r²SCAN+rVV10 predicts that Ti-doped antipolar orthorhombic Pbca Hf0.5Zr0.5O2 with 6.25% of the cation sites occupied by Ti (in-plane lattice fixed to the polar phase's (001) plane at -1% biaxial strain, most stable orientation of this phase, one Hf15Zr15Ti2O64 special quasirandom structure) has a Q_Bader(Ti), mean of 2.36 e, a Q_Bader(Hf), mean of 2.73 e, a Q_Bader(Zr), mean of 2.69 e and a Q_Bader(O), mean of -1.34 e. r²SCAN+rVV10 gives Ti-doped polar orthorhombic HfO2 (Pca2₁) with Ti on 6.25% of cation sites (in-plane lattice fixed to the polar phase's (111) plane at +2% biaxial strain, most stable orientation of this phase, one Hf30Ti2O64 special quasirandom structure) a Q_Bader(Ti), mean of 2.36 e, a Q_Bader(Hf), mean of 2.73 e and a Q_Bader(O), mean of -1.35 e.